[an optimally tuned hybrid (PBE-based)] BaSrHfSnO6 [F-43m]: tuned SR EXX fraction = 25.5 %, Wannier function spread (tuning orbital) = 1.58 Å²